crystal  space group  system  theory  remark  result
PdMoHf₂  P4/mmm  -  HISS  -  density of states within about 0.2 eV of the Fermi energy 0.474 states/eV per atom; average Fermi velocity 5.581 10⁵ m/s
Cu₅Mn  Cmmm  -  DFT-HSE06  -  net magnetization 0.75 μB per atom
SrPH  R3m  -  DFT-r2SCAN  -  mh* (harmonic average over directions) 0.352 m_e
In₂Ag₃  P3̄m1  -  MACE-MPA-0 (machine-learned potential)  -  E_form -0.02 eV atom⁻¹
Ag₂CaSr  Fm3̄m  -  DFT-PBEsol  -  θD from the mean sound velocity 193.8 K
AgNaO  Cmme  -  MACE-MPA-0 (machine-learned potential)  -  lowest Γ-point phonon frequency excluding acoustic modes (imaginary reported as negative) 70.39 cm⁻¹
TiHf₃CN₃  P4mm  -  DFT-HSE06  -  theoretical band-gap energy 0.00 eV
monteponite (cadmium(II) oxide)  -  under biaxial strain of +1.6% in the (001) plane  HISS  -  lowest Γ-point phonon frequency excluding acoustic modes (imaginary reported as negative) 211.6 cm⁻¹
macedonite (lead titanium oxide)  -  +1.2% shear, axes [100] and [001]  PBE0-1/3  -  theoretical minimum vertical band gap 5.251 eV
SnCdPb₂Te₄  P4mm  -  optB88-vdW  -  density of states within about 0.2 eV of the Fermi energy 0.132 states/eV per atom
Ca₄RbCs₃As₂Sb₂  I4mm  -  DFT-PBEsol  -  compression modulus 20 GPa
Mg₂Cd₄Se₅Te  Cm  -  DFT-HSE06  -  cell volume per atom 29.2 Å³/atom
CdCu₂GeTe₄  I4̄2m  -0.8% uniaxial deformation along [001]  DFT-r2SCAN  -  cell volume per atom 28.6 Å³/atom
AlTlLi₂Se₄  I4̄  -  DD-PBE0  -  theoretical minimum vertical band gap 2.582 eV
Bi₂Rh₂SeS  P2₁  -  DFT-PBEsol  -  VRH shear modulus G 62.29 GPa; E_VRH 160.1 GPa; highest Γ-point phonon frequency of the simulation cell 296.4 cm⁻¹; mixing energy relative to RhBiSe and RhBiS in the P213 structure 8.883 meV per atom; ν (Hill average) 0.285; longitudinal wave speed cL in a polycrystal 4.503 km/s
TiNa₂Se₃  Imm2  in the Ag₂TiSe₃ lattice  DFT-PBEsol  without LO-TO splitting  highest Γ-point phonon frequency 396 cm⁻¹
In3Ga2Al2Sb7  R3m  -  DFT-r2SCAN  -  lattice constant a 4.474 Å; c lattice constant 76.76 Å; mass density 5.204 g/cm^3; average nearest-neighbor distance 2.699 Å
GaNiPdBa  R3m  -  r2SCAN+rVV10  -  E_form -0.48 eV atom⁻¹
Nb₂WZr  Fm3̄m  -  DFT-r2SCAN  -  cell volume per atom 18.2 Å³/atom
GeIBr2  C2/m  at 6 GPa  HSE06+D3  -  maximum first-shell I–neighbour separation r_max 2.455 Å; volume strain εV -31.95 %
CdPb₃Se₄  C2/m  under biaxial strain of -0.75% in the (010) plane  DFT-r2SCAN  -  maximum first-shell Pb–neighbour separation r_max 3.173 Å; relative change in the (010) interplanar spacing 0.710 %
Tl3In2Cl2Br3  Cm  +2.4% biaxial strain in the (001) plane, other dimensions held  DFT-PBEsol  -  theoretical minimum vertical band gap 1.598 eV
Rb2NiBr5  I4mm  -  DFT-r2SCAN  -  VRH shear modulus G 5.60 GPa; E_VRH 14.74 GPa; elastic constant C11 20.24 GPa; elastic constant C12 9.28 GPa; elastic constant C13 10.96 GPa; elastic constant C33 16.69 GPa
Pd₂CaPAs  I4mm  -  DFT (LDA)  doubtful: it includes the strain energy of another functional's geometry  E_form -0.83 eV atom⁻¹